We ran r²SCAN+rVV10 on the reaction Al(OCH3)3* + 3 H* (on O) → Al vacancy holding 3 H + Al(OCH3)3(g) at a top Al atom (originally bonded to 3 O) on α-Al2O3 (0001), clean surface (lateral cell area of 1.37 nm²) (remark: not checked against measurements) and found that its ΔE_des of the etch product is 6.31 eV. We ran rev-vdW-DF2//r²SCAN+rVV10 on the reaction Hf(CH3)4* → Hf vacancy + Hf(CH3)4(g) at a top Hf atom (originally bonded to 4 O and 3 Cl) on chlorinated monoclinic HfO2(-111), with 9.2 Cl per nm² (1.31 nm² cell) (remark: not checked against measurements; includes the strain of a crowded layer; may include a rearrangement of the surface) and found that its ΔE_des of the etch product is 1.15 eV. We ran RPBE//r²SCAN+rVV10 on the reaction AlI3* → AlI3(g) at the added Al atom (originally bonded to 5 F) on alpha-AlF3 (01-12) slab with one surplus AlF3 formula unit on the surface (lateral cell area of 1.92 nm²) (remark: not checked against measurements; a state may be metastable) and found that its ΔE_des of the etch product is 0.78 eV. We ran r²SCAN+rVV10 on the reaction Zr(hfac)2* + 2 F* → ZrF2(hfac)2(g) at the added Zr atom (originally bonded to 6 F) on β-ZrF4(100) decorated with a single ZrF4 unit (lateral cell area of 1.54 nm²) (remark: not checked against measurements) and found that its ΔE_des of the etch product is 2.61 eV.